DFT-PBEsol predicts that Cu3S2Se (P-6m2) (-2.4% uniaxial strain along [0001]) has a V/N of 16.9 Å³/atom.